Within DFT-r2SCAN, the (111) facet of NbNi6Al (space group P4/mmm) (spin-unpolarized) is found to have a work function of 4.7 eV.